First-principles data

Crystal	Symmetry	Case	Functional	Remark	Result
Cu2Pt	I4/mmm	-	MACE-MPA-0 (machine-learned potential)	doubtful: it relaxed to a cell whose proportions differ from the given one's by over 8%	V/N 13 Å³/atom
awaruite (FeNi3)	-	(111) slab, 6.1 Å thick	WC	-	N(E) within ~0.2 eV of EF 0.942 states/eV per atom; spin polarization near EF -66.97 %; maximum local spin moment 2.979 μB
B2 TiCo	Pm-3m	(110) slab, 10.5 Å thick	PBE	-	spin polarization near EF 26.48 %; maximum local spin moment 0.813 μB
D03 AlFe3	-	(110) slab, 6.0 Å thick	PBEsol	-	workfunction 4.8 eV
ordered Ga0.5Al0.5Sb	P-4m2	bismuth replacing antimony (Bi_Sb), 1 out of 16	PBEsol	-	ΔE_sub 0.4 eV
FeLiAs	P4/nmm	(100) slab, 3.8 Å thick	PBE	-	workfunction 4.1 eV
orthorhombic SnCd2O4	-	-	HSE06@PBE	-	calculated VBM–CBM gap 2.0 eV
SnMg4GeSi2N8	P1	-	rev-vdW-DF2	doubtful: it includes the strain energy of another functional's geometry	mixing enthalpy with respect to P21 Mg2GeSiN4 and P21 Mg2SnSiN4 5.251 meV/atom
SnZrS4	Imma	(110) slab, 5.1 Å thick	HSE06@PBE	-	ionisation energy 6.6 eV
Ga2CaC2	P2/m	-	PBE	-	shortest interatomic distance 1.980 Å
ordered Sc0.5Al0.5N	P3m1	-	PBEsol	-	V/N 12 Å³/atom
Ge3C	P6_3mc	(10-10) slab, 9.3 Å thick	MACE-MPA-0 (machine-learned potential)	-	surface energy γ 0.6 J/m^2
SnSi4C5	R3m	neutral C vacancy (site 4 of 5), 30-atom cell, from the pure elements	PET-OMAD-S (machine-learned potential)	-	defect formation enthalpy ΔHf -0.7 eV
SnW2S6	P3m1	-	PBE+D3(BJ)	-	N(E) within ~0.4 eV of EF 0.089 states/eV per atom
VNbN2	P-6	-	PBE	-	N(E) within ~0.4 eV of EF 0.255 states/eV per atom
ordered Mg0.2Zn0.8O	R3m	neutral zinc-site vacancy (V_Zn) (site 1 of 4), 30-atom supercell, referenced to the pure elements	PBE	-	defect formation enthalpy ΔHf 5.3 eV